crystal; space group; system; theory; remark; result
hexagonal Li3Ag3Sn; P63/m; (0001)-oriented surface; the study of adsorption in HSE06 (starting from r2SCAN+rVV10's structures); -; adsorption energy of H by HSE06 -0.33 eV
PrCuS2; P21/c; (102) surface; DFT-r2SCAN; 4f levels left out; ionization energy 4.59 eV